Calculated properties

WC run on Zr6CoSn2 (P-62m), Zr-site Hf (Hf(Zr)) (13-fold site), 1 in 18 finished: density of states within about 0.4 eV of the Fermi level = 1.058 states/eV per atom
DFT (LDA) run on Sr2MoAlO6 (Fm-3m), neutral Sr vacancy, 40-atom cell finished: density of states within about 0.4 eV of the Fermi level = 0.332 states/eV per atom, spin polarisation near the Fermi level = 5.02 %, net spin moment of the cell = 0.386 μB, largest spin moment on one atom = 0.073 μB
hybrid DFT (HSE06) run on BeHg3Te4 (I-42m), (100) surface, 6.3 Å film finished: calculated band gap = 1.7 eV
SG4 run on (010) Cd2ZnS2Te surface (Imm2), 6.3 Å film finished: ionization potential = 5.0 eV
PBEsol+U+SOC run on UNiO4 (Imma) finished: largest spin moment on one atom = 1.782 μB, largest orbital moment on one atom, in size = 0.169 μB
DFT (r2SCAN) run on Sr3Al2As4 (C2/c) finished: volume = 27 Å³ per atom
DFT (r2SCAN) run on ordered PbS0.625Se0.375 (Pm), neutral Se vacancy (V(Se)) (site 3 of 3), 32-atom cell, from the pure elements finished: formation energy = 2.5 eV
vdW-DF3-opt1 run on CaZnGe (P63/mmc), Zn-site Ni (Ni(Zn)), 1 in 8 finished: density of states within about 0.4 eV of the Fermi level = 0.373 states/eV per atom
DFT (r2SCAN) run on ordered RuNi3Si1.5Ge0.5 (Pm) finished: formation energy = -0.5 eV per atom
DFT (r2SCAN) run on (110) Sc2RuSn surface (P4/mmm), 4.5 Å film finished: mean distance to the nearest neighbour = 2.725 Å, distance between the film's outermost nuclei = 2.287 Å, shortest distance between two atoms = 2.577 Å
hybrid DFT (HSE06) run on (010) ordered In0.8Ga0.2Te surface (Immm), 12.3 Å film finished: work function = 4.5 eV
DFT (PBEsol) run on Fe2Pd7 (Fmmm), (001) surface, 11.6 Å film finished: work function = 4.9 eV
hybrid DFT (HSE06) run on WMoSi2 (P4mm), Hf substituting for Mo, 1 in 8 finished: density of states within about 0.4 eV of the Fermi level = 0.266 states/eV per atom
DFT (r2SCAN) run on perovskite CdSnO3, Cd-site Tl (Tl(Cd)), 1 in 8 finished: lattice constant a = 5.620 Å, lattice constant b = 7.938 Å, lattice constant c = 5.501 Å, mean distance from the doped site to its 8 nearest neighbours = 2.560 Å, change in volume per atom = 1.245 %
hybrid DFT (HSE06) run on CoNi2Al2, (10-11)-oriented slab, about 9 Å thick (on the ordered crystal's own axes), with Si for the outermost Al (remark: doubtful) finished: work function = 4.4 eV
SevenNet-l3i5 (machine-learned potential) run on ordered Ge0.25Si0.75 (Pm), Ge-site Bi (Bi(Ge)) (next to 3 Ge and 1 Si), 1 in 8 finished: substitution energy = 1.3 eV
MACE-MPA-0 (machine-learned potential) run on FeRh2Co (I-4m2) (remark: without LO-TO splitting) finished: highest zone-center phonon frequency = 200 cm⁻¹
hybrid DFT (HSE06) run on Mn2SnS6 (C2/m), nanosheet, 2 layers finished: net magnetic moment = 0.7 μB per atom
TPSSh run on Ruddlesden-Popper Ba2SnO4 (I4/mmm), Se substituting for O (next to 2 Sn), 1 in 20 finished: calculated widest gap near the Fermi level = 3.274 eV, calculated gap between filled and empty levels = 3.274 eV
DFT (PBEsol) run on Co5Ga (C2/m) finished: density of states within about 0.4 eV of the Fermi level = 1.165 states/eV per atom, spin polarisation near the Fermi level = -53.38 %, largest spin moment on one atom = 1.532 μB
DFT (r2SCAN) run on LaLuO3 (P63/mmc) finished: mean electron effective mass = 0.44 electron masses
hybrid DFT (HSE06) run on W2Ru5Ir (I4/mmm), neutral Ru-on-W antisite defect (Ru(W)), 32-atom cell finished: density of states within about 0.4 eV of the Fermi level = 0.644 states/eV per atom
DD-RSH-CAM run on Na2MnGeO4 (Pc) finished: calculated widest gap near the Fermi level = 5.368 eV, calculated gap between filled and empty levels = 5.368 eV, largest spin moment on one atom = 4.377 μB
DFT (PBEsol) run on Ba2TiSnO6 (Fm-3m), V substituting for Sn, 1 in 4 finished: calculated widest gap near the Fermi level = 1.991 eV, calculated gap between filled and empty levels = 0.063 eV